First-principles data

compound	case	functional	remark	result
reduced-density amorphous InGaZnO₄ (ρ = 4.75 g cm⁻³)	O atom (bonded to 3 In and 1 Ga; 3.03 Å from the defect) at an O vacancy (charge +2; the missing O was bonded to 3 In and 1 Ga; nearest metals In at 2.4 Å, In at 2.6 Å, Ga at 2.7 Å, In at 3.0 Å and Zn at 3.6 Å)	r2SCAN	such values missed their lab check; a learned potential made the glass; the structure isn't a minimum in HSE06; includes a lasting rearrangement of the glass; the sign means little, as η is near 1	¹⁷O quadrupole coupling constant (C_Q) -2.94 MHz; asymmetry parameter η of the electric field gradient tensor 0.92
amorphous SiO₂ with 4.1×10¹⁴ OH/cm²	MoO2Cl2 adsorbed on a full inhibitor layer of (dimethylamino)trimethylsilane (bound by SiMe3(NMe2) + H* → SiC3H9* + C2H7N; 2.8 per nm²), cell footprint 1.45 nm², gas pressure set to 10 Pa	transition-state theory on optB88-vdW//r²SCAN+rVV10	not checked against measurements; one patch of a glass that a learned potential made; the slab has a lower form; with estimated vibrations	log10 θeq of the intact molecule at 400 °C, neglecting reactions -9.1